[B2GP-PLYP-D3(BJ)//ωB97X-D3(BJ)] gas-phase dissociative electron attachment e⁻ + SnMe2F → SnMeF⁻ + CH3 (remark: not checked against measurements): reaction threshold energy from thermochemistry at 0 K = 0.35 eV
[B2GP-PLYP-D3(BJ)//ωB97X-D3(BJ)] the gas-phase ion-pair formation e⁻ + AuMe(N2) → Au(N2)⁻ + CH3⁺ + e⁻ (remark: not checked against measurements): reaction threshold energy from thermochemistry at 0 K = 10.84 eV